## CoCu2Al4 (space group C2/m), (001) surface, 8.0 Å film
HISS results
remark: doubtful: it includes the strain energy of another functional's geometry
surface energy σ: 1.04 J/m2

## AgCu (space group R-3m)
EAM (force field) results
elastic constant C44: 32.10 GPa
ν_VRH: 0.368

## WVO4 (space group Pmn21), (100)-oriented surface, d_slab = 7.0 Å
r2SCAN results
electron work function: 4.17 eV

## Ge2Sb3O10 (space group C2/m)
PBEsol results
volume per atom: 12.0 Å3/atom

## TiHfTaSe6 (space group P1), neutral vacancy on the selenium sublattice (next to 2 Hf and 1 Ta), 36-atom supercell, referenced to the pure elements
HSE06+D3(BJ) results
remark: doubtful: it includes the strain energy of another functional's geometry
formation energy E_f: 3.26 eV

## MgYIn (space group P31m), aluminum-on-magnesium substitution, 1 in every 9 substituted
PBEsol results
density of states within about 0.4 eV of the Fermi energy: 0.442 states/eV per atom

## Nb2Au (space group Fmmm)
PET-OMat-S (machine-learned potential) results
volume per atom: 17.9 Å3/atom

## NaCaLuH6 (space group P-6), neutral sodium on the lutetium site, 54-atom supercell, referenced to the pure elements
MS0 results
remark: doubtful: it includes the strain energy of another functional's geometry
formation energy E_f: 7.41 eV

## AlGa4Sb3Se3 (space group Pmm2)
PBEsol results
formation energy referenced to the Pmm2 phases of Al5Sb3Se3 and Ga5Sb3Se3: 26.16 meV atom⁻¹

## Ag4GaSn (space group C2/m), neutral interstitial boron atom, 24-atom supercell, referenced to the pure elements
optPBE-vdW results
remark: doubtful: it includes the strain energy of another functional's geometry
formation energy E_f: 2.12 eV

## Pd3AuSn, (001) slab, around 9 Å in thickness, indices relative to the ordered structure's axes, outermost Sn exchanged for In
PBEsol results
density of states within about 0.2 eV of the Fermi energy: 0.421 states/eV per atom

## Li4Tl2Al2Se3S5 (space group P1)
PBEsol results
directionally averaged hole effective mass (harmonic mean): 0.540 m_e
formation energy referenced to the I-4 phases of Li2TlAlSe4 and Li2TlAlS4: 2.173 meV atom⁻¹

## karelianite (V2O3), (11-20)-oriented surface, d_slab = 4.8 Å
PBEsol results
density of states within about 0.2 eV of the Fermi energy: 0.554 states/eV per atom
spin polarisation near the Fermi level: 56.67 %
highest spin moment of any atom: 0.991 μB

## Cu2Te (space group C2/m), neutral vacancy on the copper sublattice (11-fold site), 24-atom host supercell
HSE06+D3(BJ) results
density of states within about 0.4 eV of the Fermi energy: 0.176 states/eV per atom

## Ba6RhPd2Au (space group R3)
HSE12s results
density of states within about 0.4 eV of the Fermi energy: 0.559 states/eV per atom

## Sr3Pt4Al4 (space group I-42m), neutral Pt-on-Al antisite, 33-atom cell
HSE06 results
density of states within about 0.4 eV of the Fermi energy: 0.356 states/eV per atom